La5Cd2Sn (I4/mcm), -2.4% biaxial strain in the (001) plane
functional: hybrid DFT (HSE06)
volume: 32 Å³ per atom